Simulation summary

When Rb2Cd2InCl7 [I4/mmm] is calculated with r²SCAN+rVV10, the electric field gradient (EFG) Vzz at indium nuclei is 0.177 ×10²¹ V/m², the quadrupole asymmetry parameter for indium is 0.00, the magnitude of CQ(In) is 3.30 MHz and the frequency of the uppermost In NQR line is 0.549 MHz. We ran DFT (r2SCAN) on Sc4CoAu3 [P4/mmm] and found that its electric field gradient (EFG) Vzz at cobalt nuclei is 1.43 ×10²¹ V/m², its quadrupole asymmetry parameter for cobalt is 0.00, its magnitude of CQ(Co) is 14.5 MHz and its frequency of the uppermost Co NQR line is 3.11 MHz. We ran DFT (r2SCAN) on Ti3TaSn2 [Cmmm] and found that its electric field gradient (EFG) Vzz at tantalum nuclei is -9.17 ×10²¹ V/m², its quadrupole asymmetry parameter for tantalum is 0.80, its magnitude of CQ(Ta) is 703 MHz, its frequency of the uppermost Ta NQR line is 140 MHz, its electric field gradient (EFG) Vzz at tin nuclei is 3.49 ×10²¹ V/m² and its quadrupole asymmetry parameter for tin is 0.79. We ran DFT (r2SCAN) on La8Sn2Ge [C2/m] and found that its electric field gradient (EFG) Vzz at tin nuclei is -5.41 ×10²¹ V/m², its quadrupole asymmetry parameter for tin is 0.78, its electric field gradient (EFG) Vzz at germanium nuclei is 2.43 ×10²¹ V/m², its quadrupole asymmetry parameter for germanium is 0.27, its magnitude of CQ(Ge) is 11.5 MHz and its frequency of the uppermost Ge NQR line is 1.91 MHz. We ran r²SCAN+rVV10 on TlInICl [R3m] and found that its electric field gradient (EFG) Vzz at thallium nuclei is -4.98 ×10²¹ V/m², its quadrupole asymmetry parameter for thallium is 0.00, its electric field gradient (EFG) Vzz at indium nuclei is -0.98 ×10²¹ V/m², its quadrupole asymmetry parameter for indium is 0.00, its magnitude of CQ(In) is 18.3 MHz and its frequency of the uppermost In NQR line is 3.04 MHz. We ran DFT (r2SCAN) on CrFe2Rh9 [P4/mmm] and found that its electric field gradient (EFG) Vzz at chromium nuclei is -0.32 ×10²¹ V/m², its quadrupole asymmetry parameter for chromium is 0.00, its magnitude of CQ(Cr) is 1.15 MHz, its frequency of the uppermost Cr NQR line is 0.575 MHz, its electric field gradient (EFG) Vzz at iron nuclei is -0.48 ×10²¹ V/m² and its quadrupole asymmetry parameter for iron is 0.00. When LiWBr6 [C2/m] is calculated with r²SCAN+U+rVV10, the electric field gradient (EFG) Vzz at lithium nuclei is 0.175 ×10²¹ V/m², the quadrupole asymmetry parameter for lithium is 0.04, the magnitude of CQ(Li) is 0.169 MHz, the frequency of the uppermost Li NQR line is 0.085 MHz, the electric field gradient (EFG) Vzz at tungsten nuclei is 20.9 ×10²¹ V/m² and the quadrupole asymmetry parameter for tungsten is 0.05. We ran DFT (r2SCAN) on Ca3PdPt [P2_1/c] and found that its electric field gradient (EFG) Vzz at palladium nuclei is -6.26 ×10²¹ V/m², its quadrupole asymmetry parameter for palladium is 0.34, its magnitude of CQ(Pd) is 99.9 MHz and its frequency of the uppermost Pd NQR line is 29.3 MHz.